Calculated properties

[r2SCAN+U] gamma-Fe2SiO4(01-12) surface: anion-site hydrogen adsorption energy ΔE_ads = 0.56 eV
[r2SCAN+U] Fe3CrV4O16(100) surface in P2/m, on: anion: anion-site hydrogen adsorption energy ΔE_ads = -0.64 eV